Simulation summary

Ti2Mn3CoGa2 (Pn-3m) by DFT (r2SCAN) -> calculated E_g 0.00 eV
orthorhombic intermetallic Ti₂Mo₃Mn₆In (Immm) by DFT (r2SCAN) -> ΔH_f 0.06 eV atom⁻¹
triclinic VN₂O₇ (P1) by r2SCAN+U+rVV10 -> magnetic moment 0.00 μB/atom
monoclinic copper iron aluminum oxide (Cu₄FeAl₃O₈) (P2/m) by r2SCAN+U -> magnetic moment 0.00 μB/atom
tetragonal CuGa₂PN₄ (I4̄2m) by hybrid DFT (HSE06) -> calculated E_g 2.45 eV
triclinic Ni₄Co₃V₉C₃₆Cl₃₂ (P1) by r2SCAN+rVV10 -> ΔH_f -0.83 eV atom⁻¹
Tb2FeCoC2 (P42/mcm) by DFT (r2SCAN) (remark: 4f moments left out) -> magnetic moment 0.00 μB/atom
hexagonal bismuth manganese oxide (BiMnO₃) (P6₃cm), (101̄0)-oriented surface by r2SCAN+rVV10 -> surface energy per unit area 0.34 J m-2
tetragonal Li₃MgMn₄SiAs₃ (P4mm) by DFT (r2SCAN) -> cell volume per atom 17.2 A^3/atom
HfP2Se6 (P42/m) by r2SCAN+rVV10 -> cell volume per atom 26.9 A^3/atom
triclinic chromium vanadium oxide (CrV₃O₇) (P1̄) by r2SCAN+U fit to orders -> spin-wave bandwidth (total-energy mapping method) 204 meV, Curie-Weiss temperature from energy mapping 142 K, mean-field Curie temperature from energy mapping 254 K
tetragonal lanthanum cobalt antimonide (La₂CoSb₄) (P4̄m2), double counting: fixed, kelvin: 600 by PBEsol+DMFT at 600 K with a fixed double counting -> magnetic-ion PDOS normalized to the total DOS at the poorer DMFT gap edge (0 when the gap is absent or determined by a wide band) 0.00 %